Calculated properties

DFT-HSE06 gives an oxygen self-interstitial in orthorhombic HfO2 (Pca21) (total magnetic moment 1 μB for q = +1 and 0 μB for q = 0) (remark: one charge is never the lowest (negative U); such energies were too low in their lab check) a photon energy of vertical emission on electron capture at charge +1, if radiative of 3.95 eV and a vertical photoionization energy for hole emission from charge state +1 of 2.14 eV.